Computed values

Crystal, Space group, Case, Theory, E_f [eV]
SrRh6As4, No. 187, "neutral carbon interstitial (C_i), 33-site supercell, all Δμ = 0 relative to the elemental phases", DFT-r2SCAN, 3.48